Simulation summary

## MnPt3O8 [R-3m]
BEEF-vdW results
onset of strong absorption (10 per μm): 2.077 eV
reflectance at 589 nm: 31.68 %
refractive index at 589 nm: 3.501
extinction coefficient at 589 nm: 0.490
refractive index at 193 nm: 1.677
extinction coefficient at 193 nm: 1.793

## Li7TaO6 [R3], +0.75% shear strain between [0001] and [11-20]
HSE06 results
onset of strong absorption (10 per μm): 6.438 eV
reflectance at 589 nm: 7.822 %
refractive index at 589 nm: 1.776
extinction coefficient at 589 nm: 0.000
refractive index at 193 nm: 2.592
extinction coefficient at 193 nm: 0.121

## POCl3 [Pmn21], pressure: 1.5 GPa
HSE06+D3 results
onset of strong absorption (10 per μm): 7.229 eV
reflectance at 589 nm: 6.066 %
refractive index at 589 nm: 1.654
extinction coefficient at 589 nm: 0.000
refractive index at 193 nm: 1.966
extinction coefficient at 193 nm: 0.008

## Ag2HgSiS4 [Pmn21], -4.5% (001) biaxial strain
r²SCAN results
onset of strong absorption (10 per μm): 2.344 eV
reflectance at 589 nm: 25.76 %
refractive index at 589 nm: 3.028
extinction coefficient at 589 nm: 0.300
refractive index at 193 nm: 2.190
extinction coefficient at 193 nm: 1.600

## CsIrF6 [R-3m]
r²SCAN results
onset of strong absorption (10 per μm): 3.409 eV
reflectance at 589 nm: 8.045 %
refractive index at 589 nm: 1.792
extinction coefficient at 589 nm: 0.000
refractive index at 193 nm: 2.027
extinction coefficient at 193 nm: 0.042

## CHN [I4mm], pressure: 2 GPa
r2SCAN+D3(BJ) results
onset of strong absorption (10 per μm): 6.622 eV
reflectance at 589 nm: 6.795 %
refractive index at 589 nm: 1.705
extinction coefficient at 589 nm: 0.000
refractive index at 193 nm: 2.320
extinction coefficient at 193 nm: 0.015

## Na2HF [P4/mmm]
r²SCAN results
onset of strong absorption (10 per μm): 5.837 eV
reflectance at 589 nm: 3.945 %
refractive index at 589 nm: 1.496
extinction coefficient at 589 nm: 0.000
refractive index at 193 nm: 2.089
extinction coefficient at 193 nm: 0.479

## GeH4 [I-43m]
r2SCAN+D3(BJ) results
onset of strong absorption (10 per μm): 6.907 eV
reflectance at 589 nm: 5.950 %
refractive index at 589 nm: 1.645
extinction coefficient at 589 nm: 0.000
refractive index at 193 nm: 2.265
extinction coefficient at 193 nm: 0.000

## LiYO2 [P4/nmm], lattice fixed to that of LiBiO2
HSE06+D3 results
onset of strong absorption (10 per μm): 6.268 eV
reflectance at 589 nm: 8.458 %
refractive index at 589 nm: 1.820
extinction coefficient at 589 nm: 0.000
refractive index at 193 nm: 2.303
extinction coefficient at 193 nm: 0.194

## pyrite-type GeN2 [Pa-3], -3% uniaxial strain along [111]
r²SCAN results
onset of strong absorption (10 per μm): 4.191 eV
reflectance at 589 nm: 19.83 %
refractive index at 589 nm: 2.605
extinction coefficient at 589 nm: 0.000
refractive index at 193 nm: 3.366
extinction coefficient at 193 nm: 1.261

## LiAgAl2Sn2Se8 [Imm2], +0.5% axial strain in the [001] direction
evGW0@PBEsol results
onset of strong absorption (10 per μm): 2.719 eV
reflectance at 589 nm: 24.46 %
refractive index at 589 nm: 2.909
extinction coefficient at 589 nm: 0.353
refractive index at 193 nm: 2.126
extinction coefficient at 193 nm: 2.324

## CdTiSi2O7 [C2]
HSE06 results
onset of strong absorption (10 per μm): 4.891 eV
reflectance at 589 nm: 9.534 %
refractive index at 589 nm: 1.893
extinction coefficient at 589 nm: 0.000
refractive index at 193 nm: 1.751
extinction coefficient at 193 nm: 0.625

## β-BeO, +3% (100) biaxial strain
DD-RSH-CAM results
onset of strong absorption (10 per μm): 11.45 eV
reflectance at 589 nm: 4.902 %
refractive index at 589 nm: 1.569
extinction coefficient at 589 nm: 0.000
refractive index at 193 nm: 1.633
extinction coefficient at 193 nm: 0.000
experiment: unstrained BeO (bromellite (wurtzite type), P63mc): refractive index 1.719 (at 589 nm)

## CuHg2AlTe4 [Pmn21], -3% uniaxial strain along [100]
r²SCAN results
onset of strong absorption (10 per μm): 1.815 eV
reflectance at 589 nm: 37.65 %
refractive index at 589 nm: 3.835
extinction coefficient at 589 nm: 1.107
refractive index at 193 nm: 1.581
extinction coefficient at 193 nm: 2.082

## Li2TlAsS4 [I-42m], +1% (100) biaxial strain
DD-r2SCANH results
onset of strong absorption (10 per μm): 4.221 eV
reflectance at 589 nm: 16.54 %
refractive index at 589 nm: 2.371
extinction coefficient at 589 nm: 0.000
refractive index at 193 nm: 2.480
extinction coefficient at 193 nm: 1.425

## Ge2PN3 [P21]
M11-L results
onset of strong absorption (10 per μm): 2.025 eV
reflectance at 589 nm: 34.77 %
refractive index at 589 nm: 3.772
extinction coefficient at 589 nm: 0.600
refractive index at 193 nm: 2.302
extinction coefficient at 193 nm: 1.621

## Mg2SiO4 [P-3m1], -2.25% uniaxial strain along [1-100], other dimensions held
HSE12s results
onset of strong absorption (10 per μm): 8.288 eV
reflectance at 589 nm: 5.210 %
refractive index at 589 nm: 1.591
extinction coefficient at 589 nm: 0.000
refractive index at 193 nm: 1.718
extinction coefficient at 193 nm: 0.000
experiment: unstrained Mg2SiO4 (forsterite): refractive index 1.67 (at 589 nm, single value for birefringent crystal)

## InS [Pnnm], +1.12% shear, axes [010] and [100]
r²SCAN results
onset of strong absorption (10 per μm): 2.308 eV
reflectance at 589 nm: 30.49 %
refractive index at 589 nm: 3.466
extinction coefficient at 589 nm: 0.036
refractive index at 193 nm: 1.763
extinction coefficient at 193 nm: 1.867

## Ca4GaTaO8 [Cmmm]
HSE06 results
onset of strong absorption (10 per μm): 5.619 eV
reflectance at 589 nm: 10.33 %
refractive index at 589 nm: 1.947
extinction coefficient at 589 nm: 0.000
refractive index at 193 nm: 2.302
extinction coefficient at 193 nm: 0.518

## SiNH6F [R3m]
HSE06+D3 results
onset of strong absorption (10 per μm): 8.081 eV
reflectance at 589 nm: 3.818 %
refractive index at 589 nm: 1.486
extinction coefficient at 589 nm: 0.000
refractive index at 193 nm: 1.659
extinction coefficient at 193 nm: 0.000

## Cu2CoI4 [Fmm2]
mBJ results
onset of strong absorption (10 per μm): 1.599 eV
reflectance at 589 nm: 13.35 %
refractive index at 589 nm: 2.038
extinction coefficient at 589 nm: 0.422
refractive index at 193 nm: 2.598
extinction coefficient at 193 nm: 0.977

## CsClF6 [R-3m]
SCAN0 results
onset of strong absorption (10 per μm): 5.490 eV
reflectance at 589 nm: 6.662 %
refractive index at 589 nm: 1.696
extinction coefficient at 589 nm: 0.000
refractive index at 193 nm: 0.449
extinction coefficient at 193 nm: 0.180

## Bi3GaS3Te3 [Pm], -1.2% (001) biaxial strain
HSE06 results
onset of strong absorption (10 per μm): 2.029 eV
reflectance at 589 nm: 44.98 %
refractive index at 589 nm: 4.983
extinction coefficient at 589 nm: 0.655
refractive index at 193 nm: 0.928
extinction coefficient at 193 nm: 1.817

## tetragonal double perovskite Sr2ZnWO6
HSE06 results
onset of strong absorption (10 per μm): 4.854 eV
reflectance at 589 nm: 12.92 %
refractive index at 589 nm: 2.122
extinction coefficient at 589 nm: 0.000
refractive index at 193 nm: 2.179
extinction coefficient at 193 nm: 1.534